Relaxed structures from a DFT study of an ordered monolayer of the amine C4H11N (R-NH2 → RNH2*, R = butyl) on bare AlN(10-10)

They can include metastable forms, forms that only their symmetry keeps from distorting, and reference structures, such as a clean host or a free molecule. Many lattices were held, and may come from another functional. Learned potentials proposed many of the starting structures, and made any amorphous part.

A slab (24 Al, 8 C, 22 H and 26 N atoms), relaxed in rev-vdW-DF2 with the first 24 atoms held:
80
Lattice="8.2133 4.3864 0 -2.3426 4.3864 0 0 0 36" pbc="T T F"
N 0.482 2.393 1
N 3.22 3.856 1
N 5.958 5.318 1
Al 1.306 0.851 1.201
Al 4.044 2.313 1.201
Al 6.782 3.775 1.201
Al -1.162 2.178 1.763
Al 1.576 3.64 1.763
N -2.057 3.853 1.84
Al 4.313 5.102 1.763
N 0.681 5.315 1.84
N 3.419 6.777 1.84
N -0.898 1.683 3.64
N 1.839 3.146 3.64
N 4.577 4.608 3.64
Al -0.01 0.019 3.68
Al 2.728 1.481 3.68
Al 5.466 2.944 3.68
Al 0.197 2.927 4.512
Al 2.935 4.389 4.512
N -0.699 4.605 4.535
Al 5.672 5.851 4.512
N 2.039 6.067 4.535
N 4.776 7.529 4.535
Al 4.104 2.205 6.342
N 0.465 2.417 6.333
Al 6.839 3.667 6.346
N 3.216 3.883 6.328
N 5.934 5.338 6.337
Al 1.366 0.738 6.351
Al 1.574 3.669 7.212
N 0.679 5.344 7.239
Al 7.024 6.586 7.229
N 3.403 6.803 7.247
N 6.134 8.266 7.244
Al 4.296 5.123 7.261
Al 5.465 2.954 9.033
N 1.853 3.135 9.02
Al 0.033 0.03 9.077
Al 2.702 1.447 9.065
N 4.553 4.604 9.079
N 7.306 6.063 9.051
Al 0.149 3.035 9.721
N -0.69 4.602 9.922
N 2.052 6.059 9.902
N 4.788 7.509 9.882
Al 2.905 4.361 10.009
Al 5.665 5.836 9.999
H 4.603 7.92 10.821
H 1.874 6.402 10.862
N 6.022 5.279 11.702
N 2.889 3.794 11.758
H 2.559 2.853 11.995
H -0.872 2.47 12.141
H 5.366 4.647 12.164
H 0.357 0.368 12.635
H 3.339 5.625 12.676
C 6.822 6.02 12.667
C 2.884 4.65 12.944
H 1.851 4.888 13.288
C -0.334 0.794 13.387
H 6.193 6.533 13.429
H 4.68 3.786 13.788
H 0.928 2.458 13.933
H 7.375 4.323 13.876
C 3.66 4.059 14.123
C 0.445 1.594 14.43
H 3.186 3.106 14.427
H -0.107 4.733 14.462
H 4.198 5.957 15.001
H -0.262 2.028 15.161
C -0.845 5.155 15.165
C 3.757 4.995 15.327
H -1.309 4.31 15.701
H 2.742 5.234 15.695
H 2.046 1.373 15.907
H 5.623 4.186 16.116
C 4.597 4.404 16.459
H 4.164 3.456 16.82
H 4.667 5.091 17.317

A slab (16 Al, 4 C, 11 H and 17 N atoms), relaxed in rev-vdW-DF2 with the first 16 atoms held:
48
Lattice="5.4756 2.9243 0 -2.3426 4.3864 0 0 0 36" pbc="T T F"
N 0.482 2.393 1
N 3.22 3.856 1
Al 1.306 0.851 1.201
Al 4.044 2.313 1.201
Al -1.162 2.178 1.763
Al 1.576 3.64 1.763
N -2.057 3.853 1.84
N 0.681 5.315 1.84
N -0.898 1.683 3.64
N 1.839 3.146 3.64
Al -0.01 0.019 3.68
Al 2.728 1.481 3.68
Al 0.197 2.927 4.512
Al 2.935 4.389 4.512
N -0.699 4.605 4.535
N 2.039 6.067 4.535
Al 1.365 0.741 6.347
N 0.47 2.415 6.328
N 3.205 3.88 6.341
Al 4.104 2.2 6.352
Al -1.166 2.209 7.226
Al 1.547 3.662 7.23
N -2.063 3.882 7.242
N 0.66 5.341 7.243
N -0.884 1.675 9.05
Al 2.766 1.489 9.074
Al 5.447 2.91 9.072
N 1.82 3.132 9.057
Al 2.874 4.495 9.703
N -0.682 4.585 9.884
N 2.045 6.061 9.913
Al 0.183 2.907 10.016
H -0.865 4.949 10.837
N 0.429 2.393 11.747
H -0.043 1.609 12.196
H 3.096 2.16 12.194
H 1.503 4.131 12.225
C 1.242 3.155 12.692
C 2.543 2.458 13.107
H 2.992 6.815 13.357
H 3.615 4.299 13.466
H 2.297 1.519 13.64
H 0.667 3.429 13.604
C 3.446 3.332 13.979
C 4.791 2.672 14.287
H 2.306 6.114 14.836
H -0.039 0.398 14.898
H 2.927 3.583 14.922

A slab (16 Al, 4 C, 11 H and 17 N atoms), relaxed in rev-vdW-DF2 with the first 16 atoms held:
48
Lattice="5.4756 2.9243 0 -2.3426 4.3864 0 0 0 36" pbc="T T F"
N 0.482 2.393 1
N 3.22 3.856 1
Al 1.306 0.851 1.201
Al 4.044 2.313 1.201
Al -1.162 2.178 1.763
Al 1.576 3.64 1.763
N -2.057 3.853 1.84
N 0.681 5.315 1.84
N -0.898 1.683 3.64
N 1.839 3.146 3.64
Al -0.01 0.019 3.68
Al 2.728 1.481 3.68
Al 0.197 2.927 4.512
Al 2.935 4.389 4.512
N -0.699 4.605 4.535
N 2.039 6.067 4.535
Al 4.102 2.202 6.346
N 0.469 2.419 6.342
N 3.208 3.876 6.326
Al 1.366 0.737 6.352
Al 1.573 3.675 7.227
Al 4.287 5.121 7.226
N 0.672 5.346 7.24
N 3.398 6.798 7.241
Al 2.707 1.453 9.073
N 1.862 3.149 9.053
Al -2.313 4.402 9.072
N 4.569 4.587 9.052
Al 0.142 3.033 9.691
N -0.691 4.595 9.906
N 2.05 6.042 9.887
Al 2.946 4.383 10.02
H 1.813 6.41 10.83
N 3.267 3.814 11.734
H -0.115 1.002 11.905
H -0.999 3.327 12.32
H 2.458 3.703 12.349
C 4.459 4.092 12.535
C -0.93 2.577 13.134
H 1.213 2.428 13.307
H 4.553 3.351 13.356
H 0.628 4.906 13.433
H 3.667 5.683 13.783
C 0.365 2.793 13.92
C 0.595 4.251 14.321
H 0.361 2.152 14.821
H 1.541 4.378 14.872
H -0.22 4.616 14.967

A slab (16 Al, 4 C, 11 H and 17 N atoms), relaxed in rev-vdW-DF2 with the first 16 atoms held:
48
Lattice="5.4756 2.9243 0 -2.3426 4.3864 0 0 0 36" pbc="T T F"
N 0.482 2.393 1
N 3.22 3.856 1
Al 1.306 0.851 1.201
Al 4.044 2.313 1.201
Al -1.162 2.178 1.763
Al 1.576 3.64 1.763
N -2.057 3.853 1.84
N 0.681 5.315 1.84
N -0.898 1.683 3.64
N 1.839 3.146 3.64
Al -0.01 0.019 3.68
Al 2.728 1.481 3.68
Al 0.197 2.927 4.512
Al 2.935 4.389 4.512
N -0.699 4.605 4.535
N 2.039 6.067 4.535
Al 1.365 0.74 6.347
N 0.469 2.414 6.327
N 3.206 3.88 6.341
Al 4.104 2.2 6.352
Al -1.166 2.209 7.228
Al 1.548 3.662 7.226
N -2.064 3.882 7.243
N 0.66 5.34 7.242
N 1.821 3.13 9.047
Al 2.765 1.487 9.074
N -0.884 1.675 9.056
Al 3.103 7.294 9.075
Al 2.87 4.492 9.705
N -0.682 4.581 9.884
N 2.042 6.059 9.915
Al 0.191 2.91 10.008
H -0.866 4.968 10.831
N 0.536 2.383 11.729
H 1.834 4.007 12.028
H -0.054 1.73 12.249
C 1.313 3.225 12.631
H 2.127 2.656 13.131
H -0.326 4.511 13.202
C 0.491 3.954 13.699
H 1.73 5.707 13.917
H 0.002 3.195 14.342
C 1.322 4.905 14.561
H 2.196 4.364 14.97
H 1.965 1.651 15.331
C 0.517 5.515 15.708
H 3.452 1.856 16.285
H 0.173 4.733 16.405

A slab (40 Al, 8 C, 22 H and 42 N atoms), relaxed in rev-vdW-DF2 with the first 40 atoms held:
112
Lattice="-1.9475 10.235 0 -7.8182 1.4622 0 0 0 36" pbc="T T F"
N -2.256 0.931 1
N -7.336 3.856 1
N -4.598 5.318 1
N -1.861 6.78 1
N -6.941 9.704 1
Al -6.512 2.313 1.201
Al -3.774 3.775 1.201
Al -1.037 5.237 1.201
Al -6.117 8.161 1.201
Al -3.379 9.623 1.201
Al -1.162 2.178 1.763
N -4.794 2.39 1.84
N -2.057 3.852 1.84
Al -6.243 5.102 1.763
Al -3.505 6.564 1.763
N -7.137 6.777 1.84
N -4.399 8.239 1.84
Al -8.585 9.489 1.763
Al -5.847 10.951 1.763
N -9.48 11.163 1.84
N -0.898 1.683 3.64
N -5.979 4.608 3.64
N -3.241 6.07 3.64
N -8.321 8.994 3.64
N -5.583 10.456 3.64
Al -0.01 0.019 3.68
Al -5.09 2.944 3.68
Al -2.352 4.406 3.68
Al -7.433 7.33 3.68
Al -4.695 8.792 3.68
Al -2.541 1.465 4.512
N -6.175 1.681 4.535
N -3.437 3.143 4.535
Al -7.621 4.389 4.512
Al -4.884 5.851 4.512
N -8.517 6.067 4.535
Al -2.146 7.314 4.512
N -5.78 7.529 4.535
N -3.042 8.991 4.535
Al -7.226 10.238 4.512
N -2.266 0.95 6.327
Al -3.719 3.667 6.344
N -4.624 5.335 6.311
N -1.863 6.795 6.307
Al -3.318 9.515 6.342
Al -6.444 2.195 6.362
N -7.329 3.882 6.357
Al -8.788 6.577 6.352
Al -6.07 8.051 6.357
N -6.966 9.736 6.363
Al -3.902 0.758 7.234
Al -1.17 2.184 7.222
N -2.067 3.843 7.216
Al -3.527 6.599 7.157
N -4.412 8.278 7.218
N -4.801 2.434 7.27
Al -6.235 5.152 7.264
N -7.16 6.81 7.264
Al -8.626 9.486 7.251
N -9.498 11.178 7.253
N -3.232 6.025 8.872
Al -2.312 4.403 9.009
Al -4.737 8.757 9.042
Al -7.777 1.463 9.084
N -0.882 1.663 9.052
Al -5.113 2.919 9.11
N -8.391 8.954 9.132
N -5.558 10.468 9.065
N -5.921 4.636 9.157
Al -7.417 7.302 9.157
Al -7.677 4.511 9.74
Al -7.284 10.313 9.712
N -6.156 1.651 9.934
N -3.411 3.128 9.905
Al -4.791 6.028 9.92
N -8.55 6.059 9.929
Al -2.29 7.209 9.945
N -5.775 7.553 9.911
N -3.036 8.943 9.889
Al -2.505 1.457 10.002
H -3.29 9.332 10.817
H -3.518 3.408 10.891
N -3.4 6.372 11.434
N -2.094 0.986 11.74
H -2.905 5.523 11.748
H -8.082 3.489 11.757
H -9.613 11.285 12.24
H -4.258 8.082 12.291
H -2.826 0.697 12.392
H -5.855 6.156 12.388
C -0.914 1.445 12.462
C -3.935 7.08 12.621
H -6.003 2.851 12.699
C -7.843 1.796 13.035
H -7.351 10.69 13.117
C -5.148 6.366 13.217
H -1.158 2.177 13.261
H -3.15 7.221 13.389
C -6.485 2.296 13.526
H -4.847 5.388 13.642
H -6.124 8.183 13.826
H -7.862 6.361 13.877
H -2.516 10.055 13.851
C -5.567 1.152 13.958
H -4.582 1.518 14.291
C -5.889 7.195 14.265
H -6.616 3.012 14.358
C -7.183 6.527 14.731
H -7.955 10.806 14.786
H -5.229 7.388 15.131
H -6.981 5.546 15.192
H -7.715 7.143 15.473

A slab (40 Al, 8 C, 22 H and 42 N atoms), relaxed in rev-vdW-DF2 with the first 40 atoms held:
112
Lattice="-1.9475 10.235 0 -7.8182 1.4622 0 0 0 36" pbc="T T F"
N -2.256 0.931 1
N -7.336 3.856 1
N -4.598 5.318 1
N -1.861 6.78 1
N -6.941 9.704 1
Al -6.512 2.313 1.201
Al -3.774 3.775 1.201
Al -1.037 5.237 1.201
Al -6.117 8.161 1.201
Al -3.379 9.623 1.201
Al -1.162 2.178 1.763
N -4.794 2.39 1.84
N -2.057 3.852 1.84
Al -6.243 5.102 1.763
Al -3.505 6.564 1.763
N -7.137 6.777 1.84
N -4.399 8.239 1.84
Al -8.585 9.489 1.763
Al -5.847 10.951 1.763
N -9.48 11.163 1.84
N -0.898 1.683 3.64
N -5.979 4.608 3.64
N -3.241 6.07 3.64
N -8.321 8.994 3.64
N -5.583 10.456 3.64
Al -0.01 0.019 3.68
Al -5.09 2.944 3.68
Al -2.352 4.406 3.68
Al -7.433 7.33 3.68
Al -4.695 8.792 3.68
Al -2.541 1.465 4.512
N -6.175 1.681 4.535
N -3.437 3.143 4.535
Al -7.621 4.389 4.512
Al -4.884 5.851 4.512
N -8.517 6.067 4.535
Al -2.146 7.314 4.512
N -5.78 7.529 4.535
N -3.042 8.991 4.535
Al -7.226 10.238 4.512
N -2.26 0.962 6.334
Al -6.451 2.205 6.343
N -7.342 3.879 6.328
Al -0.983 5.126 6.345
N -1.881 6.797 6.327
N -6.959 9.721 6.336
Al -3.714 3.666 6.357
N -4.613 5.343 6.352
Al -6.055 8.041 6.355
Al -3.319 9.51 6.35
Al -3.909 0.739 7.202
Al -1.161 2.217 7.225
Al -6.266 5.12 7.241
Al -3.512 6.604 7.25
N -7.164 6.791 7.236
N -4.414 8.272 7.233
Al -8.622 9.506 7.218
N -9.48 11.194 7.227
N -4.815 2.411 7.251
N -2.066 3.887 7.251
N -0.864 1.679 9.029
N -8.361 8.971 9.033
Al -1.996 10.196 9.047
N -5.565 10.447 9.046
Al -5.031 2.95 9.083
Al -2.388 4.383 9.083
N -5.989 4.585 9.092
N -3.235 6.071 9.086
Al -7.413 7.334 9.051
Al -4.648 8.758 9.103
Al -2.556 1.559 9.749
Al -4.956 5.985 9.743
Al -7.244 10.22 9.72
N -6.142 1.614 9.909
N -3.42 3.121 9.918
N -8.502 6.038 9.892
N -5.806 7.555 9.884
N -3.037 9.007 9.905
Al -7.633 4.359 10.012
Al -2.203 7.385 10.046
H -6.4 2.021 10.833
H -8.621 6.411 10.845
H -1.562 0.429 11.429
N -7.356 3.696 11.721
H -2.35 2.076 11.838
N -1.821 6.898 11.796
H -2.369 4.878 11.995
H -4.778 5.38 12
H -5.791 9.481 11.954
H -4.476 7.146 12.089
C -1.776 1.198 12.221
H -6.515 4.06 12.177
H -4.555 0.883 12.291
H -1.715 7.729 12.388
C -2.156 5.756 12.638
C -4.647 6.248 12.705
C -5.94 10.266 12.723
C -0.437 1.72 12.757
H -6.783 6.66 12.856
C -2.646 0.51 13.278
H -7.774 2.343 13.306
H -1.308 5.459 13.293
H -0.668 2.493 13.525
C -3.395 5.96 13.525
C -5.928 6.434 13.513
H -6.575 9.823 13.506
H -4.04 9.88 13.687
H -2.817 1.206 14.119
H -6.172 5.54 14.111
H -3.544 5.061 14.155
H -3.218 6.807 14.217
H -5.81 7.278 14.213

A slab (40 Al, 8 C, 22 H and 42 N atoms), relaxed in rev-vdW-DF2 with the first 40 atoms held:
112
Lattice="-1.9475 10.235 0 -7.8182 1.4622 0 0 0 36" pbc="T T F"
N -2.256 0.931 1
N -7.336 3.856 1
N -4.598 5.318 1
N -1.861 6.78 1
N -6.941 9.704 1
Al -6.512 2.313 1.201
Al -3.774 3.775 1.201
Al -1.037 5.237 1.201
Al -6.117 8.161 1.201
Al -3.379 9.623 1.201
Al -1.162 2.178 1.763
N -4.794 2.39 1.84
N -2.057 3.852 1.84
Al -6.243 5.102 1.763
Al -3.505 6.564 1.763
N -7.137 6.777 1.84
N -4.399 8.239 1.84
Al -8.585 9.489 1.763
Al -5.847 10.951 1.763
N -9.48 11.163 1.84
N -0.898 1.683 3.64
N -5.979 4.608 3.64
N -3.241 6.07 3.64
N -8.321 8.994 3.64
N -5.583 10.456 3.64
Al -0.01 0.019 3.68
Al -5.09 2.944 3.68
Al -2.352 4.406 3.68
Al -7.433 7.33 3.68
Al -4.695 8.792 3.68
Al -2.541 1.465 4.512
N -6.175 1.681 4.535
N -3.437 3.143 4.535
Al -7.621 4.389 4.512
Al -4.884 5.851 4.512
N -8.517 6.067 4.535
Al -2.146 7.314 4.512
N -5.78 7.529 4.535
N -3.042 8.991 4.535
Al -7.226 10.238 4.512
N -2.268 0.949 6.325
Al -3.72 3.667 6.343
N -4.622 5.336 6.311
N -1.861 6.797 6.308
Al -3.318 9.515 6.342
Al -6.444 2.193 6.363
N -7.329 3.881 6.356
Al -8.789 6.578 6.351
Al -6.07 8.053 6.357
N -6.967 9.737 6.361
Al -3.904 0.758 7.236
Al -1.17 2.181 7.219
N -2.066 3.842 7.214
Al -3.525 6.602 7.157
N -4.41 8.28 7.22
N -4.802 2.435 7.269
Al -6.235 5.153 7.261
N -7.162 6.812 7.263
Al -8.622 9.486 7.258
N -9.5 11.176 7.257
N -3.226 6.028 8.87
N -0.879 1.658 9.048
Al -2.311 4.402 9.005
Al -4.74 8.765 9.042
Al -7.773 1.46 9.088
Al -5.116 2.919 9.108
N -8.388 8.962 9.141
N -5.559 10.476 9.058
N -5.921 4.638 9.154
Al -7.417 7.306 9.155
Al -7.679 4.51 9.728
Al -7.276 10.315 9.747
N -6.161 1.66 9.941
N -3.414 3.129 9.908
Al -4.791 6.034 9.911
N -8.55 6.058 9.93
Al -2.287 7.213 9.949
N -5.775 7.554 9.903
N -3.041 8.949 9.909
Al -2.502 1.463 10.004
H -3.519 3.432 10.887
H -3.313 9.287 10.851
N -3.39 6.328 11.419
H -2.881 5.452 11.611
H -6.307 9.597 11.667
N -2.091 1.022 11.752
H -1.088 0.93 11.939
H -4.775 1.793 12.181
H -5.01 4.4 12.248
H -8.747 10.338 12.263
H -5.96 6.76 12.409
H -3.898 7.991 12.619
H -8.385 8.616 12.631
H -7.467 4.782 12.724
C -3.839 6.892 12.718
C -6.639 9.931 12.683
C -4.293 1.149 12.942
C -8.132 9.66 12.883
C -2.782 1.395 12.988
C -5.221 6.37 13.137
C -5.339 4.846 13.208
H -2.624 2.468 13.255
H -6.051 9.262 13.338
H -6.845 3.278 13.466
C -6.769 4.377 13.482
H -3.091 6.677 13.505
H -2.367 0.813 13.836
H -4.717 1.465 13.914
H -8.422 9.832 13.933
H -4.65 4.443 13.974
H -5.483 6.805 14.12
H -7.126 4.73 14.464
